| compound | space group | case | functional | remark | highest optical phonon frequency at Γ [cm^-1] | measured |
|---|---|---|---|---|---|---|
| In3AlN3Sb | Cm | - | PET-MAD-S 1.6 (machine-learned potential) | without LO-TO splitting | 613 | - |
| clausthalite (PbSe) | - | (110)-plane biaxial strain: +1.2% | DFT-PBEsol | without LO-TO splitting | 54 | unstrained PbSe (NaCl type, Fm-3m): zone-centre TO phonon = 44 cm⁻¹ (77 K) |